Formula; Case; Theory; Remark; Result
C_Si substitutional impurity at the NiSi2(110)∥Si(110) interface; incorporated dose: 1.59x10^14 at/cm2; r²SCAN; "another sort of site lies lower; an idealized interface; this method failed its lab check"; "electron Schottky barrier height 0.37 eV; hole barrier height 0.41 eV"
YB12(110) [Fm-3m] on InNbO4(110) [P2/c]; -; r2SCAN+rVV10; -; "shortest film–substrate distance 1.46 Å; interface dipole potential -0.99 eV"
YAg(111) [Pm-3m]/Ga2O3(0001) [R-3c] stack; -; r2SCAN+rVV10 with HSE06 band edges; this method failed a lab check: a barrier's change between two metals on one substrate; "Schottky barrier Φn 0.45 eV; Schottky barrier Φp 4.18 eV"
KHoS2(10-14) [R-3m] on BaTiO3(010) [Amm2]; -; r2SCAN+rVV10; -; "W_sep 0.80 J m-2; shortest film–substrate distance 2.21 Å; interface dipole potential 0.49 eV"
CrB(010) [Cmcm]/KErS2(10-14) [R-3m] stack; -; r2SCAN+rVV10 with HSE06 band edges; "this method failed a lab check: a barrier's change between two metals on one substrate; 4f levels left out"; "Schottky barrier Φn 0.96 eV; Schottky barrier Φp 2.24 eV"
Ba3In2O6(001) [I4/mmm] on HfO2(111) [Fm-3m]; -; r2SCAN+rVV10; -; "W_sep 0.95 J m-2; shortest film–substrate distance 2.09 Å; interface dipole potential -2.92 eV"
Bi2Ir2O7(100) [Fd-3m]/In2O3(100) [Ia-3] stack; -; r2SCAN+rVV10 with HSE06 band edges; this method failed a lab check: a barrier's change between two metals on one substrate; "Schottky barrier Φn -0.05 eV; Schottky barrier Φp 2.65 eV"
Be5Au/Si(001) interface; -; r2SCAN with HSE06 band edges; this method failed its lab check; "Schottky barrier Φn 0.54 eV; Schottky barrier Φp 0.58 eV"